{"compound": "MoF6 adsorbed on bare Ta(110)", "system": "coverage 0.81 per nm², intact", "method": "rev-vdW-DF2", "remark": "partly dissociated, with a bond stretched by over 18%; at best metastable, as a reacted form is lower in r2SCAN+rVV10", "shortest bond from adsorbate F to surface Ta [Å]": 2.08}